Simulation summary

An Al–vacancy defect pair (Al_Hf–Va_O) in monoclinic hafnium oxide [P2₁/c] (charge -1, on the O site with 4 Hf at 2.14 to 2.25 Å, atom: Hf with 6 O at 2.06 to 2.24 Å, 2.1 Å from the defect) was studied in HSE06 ΔSCF on r2SCAN geometries (remark: such values missed their lab check, which had only other elements; the frozen core may make Hf's shifts 10 to 20% too large), where its core-level Hf 4f binding-energy shift (relative to the perfect crystal) equals -1.02 eV.
A Hf atom (bonded to 5 O at 2.05 to 2.23 Å and 1 Si at 2.75 Å; 2.0 Å from the defect's centre; 1.2 Å into the monoclinic HfO2 from the interface) at an O vacancy (charge -1; spin moment 1 μB; 0.5 Å into the monoclinic HfO2 from the interface) in a stack of m-HfO₂(001)/a-SiO₂ heterostructure was studied in r2SCAN ΔSCF on HSE06 geometries (remark: atoms' shifts narrowly missed their lab check; one small model of the interface; the mean of any spin-split line; the frozen core made Hf's shifts 21% too large in test molecules), where its core-level Hf 4f binding-energy shift (relative to the mean line inside the monoclinic HfO2 without the defect) equals -1.46 eV.